## triclinic Ra4Ba2As3I3 (#2)
HSE06 hybrid DFT results
average distance from Ba to its 3 nearest neighbors: 3.277 Å